Simulation summary

| crystal | symmetry | case | functional | remark | energy of substitution [eV] |
|---|---|---|---|---|---|
| BaLa2Se3 | P-3m1 | S substituting for Se (next to 3 Ba and 3 La), 1 in 12 | r²SCAN+SOC | doubtful: it includes the strain energy of another functional's geometry | -0.21 |